Calculated properties

Compound & Symmetry & Method & Computed band gap [eV] \\
\hline
PdAu2Bi2Sb2 & C2/m & r2SCAN+rVV10 & 0.00 \\
Ag2FeSbO6 & P21/c & hybrid DFT (HSE06) & 1.59 \\
La2MoTe3O12 & Pnma & hybrid DFT (HSE06) & 4.84 \\
BeInF5 & C2/c & hybrid DFT (HSE06) & 7.59 \\
RbMgAsCl6 & P312 & hybrid DFT (HSE06) & 4.52 \\
Mg3Rh4In & R-3m & DFT (r2SCAN) & 0.00 \\
Ni2PdPt & Cmmm & hybrid DFT (HSE06) & 0.00 \\
Hf3Ni4Ge4 & Immm & DFT (r2SCAN) & 0.00 \\
Co4Ni15Ir & P4/mmm & DFT (r2SCAN) & 0.00 \\
Mn2VO4(OH) & Pnma & hybrid DFT (HSE06) & 2.80 \\
Cs2AgCdCl5 & Cmc21 & r2SCAN+rVV10 & 2.87 \\
Mg5CrS6 & C2/m & DFT (r2SCAN) & 0.47 \\
Tl2TiSb2Se6 & C2/m & r2SCAN+rVV10 & 0.62 \\
NaCuNiF6 & P-31c & hybrid DFT (HSE06) & 2.62 \\
LiHfSnS4 & Imma & hybrid DFT (HSE06) & 0.00 \\
BaCrCuAs2 & I-4m2 & DFT (r2SCAN) & 0.00 \\